First-principles data

formula  space group  method  remark  formation energy [eV/atom]
TiSiO4  #3  PBEsol  doubtful: it includes the strain energy of another functional's geometry  -2.86
CaZrPd4Bi2  #166  LDA  doubtful: it includes the strain energy of another functional's geometry  -0.62
Mg3Cd3S4Se2  #8  WC  -  -1.06
TiSi3O8  #143  LDA  doubtful: it includes the strain energy of another functional's geometry  -3.05
WMo7Ir5Pt3  #6  PBE  doubtful: it includes the strain energy of another functional's geometry  -0.33
ordered MnTe0.5Se0.5  #166  PBEsol  doubtful  -0.13
HfLiGa  #187  AM05  doubtful: it includes the strain energy of another functional's geometry  -0.20
Na4CuTl3  #115  PET-OMAD-S (machine-learned potential)  -  -0.01
Ir3AlPb2I2  #44  PET-OMat-S (machine-learned potential)  doubtful: it includes the strain energy of another functional's geometry  0.13
SnGePb3  Cm  PET-OMat-S (machine-learned potential)  -  0.22
Al5InAs6  #157  PBEsol  -  -0.39
TeMoO6  #123  PBE  -  -1.30